First-principles data

At the r2SCAN on HSE06 geometries level, an Ir interstitial defect in α-quartz SiO2 (charge +1, spin 1, about C2 symmetry, nucleus: O with 2 Si at 1.63 Å, 2.67 Å from the atom with the most spin, mean of 2 alike) shows an e²qQ/h for ¹⁷O of -5.14 MHz and a spin-up minus spin-down electron count in the atom's Voronoi cell of 0.071 electrons. At the hybrid DFT (HSE06) level, O-site N in amorphous In-Ga mixed oxide ([In]:[Ga] = 1:5) (O site, first coordination shell in the undefected structure: 3 Ga at 1.84, 1.84, 1.92 Å) (remark: a learned potential made the glass; not checked against measurements, and a related check on crystals missed; the RPA puts such levels lower in energy; one site in one model; includes a lasting rearrangement of the glass) shows a (+1/-1) transition level below the conduction band of 1.04 eV.